Simulation summary

| Compound | System | Functional | Remark | Result |
|---|---|---|---|---|
| Li on Hf's site in amorphous Hf41Si11N48 | mean over sites | PBEsol on r2SCAN geometries | not checked against measurements; a learned potential made the glass; sites were chosen for an easy hop of the host's atom | E<sub>bind</sub> to an adjacent Hf vacancy (> 0 for attraction) -0.70 eV; migration barrier into a neighboring Hf vacancy 0.20 eV; excess activation energy of vacancy-mediated hopping over Hf's own (hop barrier difference less vacancy binding) -1.07 eV |
| clean Mo(110) single-crystal surface | ordered monolayer of the alcohol C10H5F17O (R-OH → RO* + ½ H2, R = 1H,1H,2H,2H-perfluorodecyl) | optB88-vdW on rev-vdW-DF2 geometries | not checked against measurements; a small difference, which magnifies errors | reaction energy ΔE<sub>r</sub> per molecule inserted into the monolayer (from 2.38 to 2.86 molecules/nm², negative if downhill) -3.3 eV; reaction energy ΔE<sub>r</sub> per molecule inserted into the monolayer (from 2.86 to 3.58 molecules/nm², negative if downhill) -2.8 eV |